Q: What does r²SCAN molecular dynamics give for the recoil ejection of ZnBr from the surface of reconstructed OH-terminated amorphous InGaZnO4 after substitution of OH by Br at an areal density of 6.9 nm⁻² (kick along the outward normal to the group ZnBr as a whole with ligands that it shared with its neighbours, which has 2 Zn-O, 1 Zn-Br, 1 Br-In and 1 Br-Zn bonds to the surface and whose Zn lies 1.66 Å below the highest atom, 1.16 nm² cell at 0 K, one trajectory after a recoil of 4.775 eV, the departing fragment being the kicked atoms with any ligands that hung on them, less any that have broken away) (remark: may be off, as the trajectory didn't conserve energy well; a learned potential made the glass)?
A: The normal kinetic energy of the departing fragment at 218.04 fs is 0.92 eV, the normal kinetic energy of the departing fragment at 269.03 fs is 0.60 eV, the normal kinetic energy of the departing fragment at 326.03 fs is 0.78 eV, the normal kinetic energy of the departing fragment at 371.03 fs is 0.69 eV, the normal kinetic energy of the departing fragment at 449.03 fs is 0.32 eV and the normal kinetic energy of the departing fragment at 524.03 fs is 0.44 eV.

Q: What does r²SCAN molecular dynamics give for the recoil ejection of HfF from the surface of fluorinated monoclinic HfO2(-111), with 18.3 F per nm², then modified (O replaced by 2 F: 2.3 per nm²) (11.92 eV recoil of HfF as a whole along the outward surface normal, 4 Hf-F and 1 Hf-O bonds to the surface, Hf 2.01 Å below the highest atom, 1.31 nm² cell, 0 K, single trajectory, departing fragment = kicked atoms plus any ligands still attached, minus any atoms that broke away)?
A: The normal kinetic energy of the departing fragment at 215.53 fs is 1.09 eV.